Calculated properties

With HSE06, we obtain for LiInC in F4̄3m a theoretical bandgap of 0.82 eV.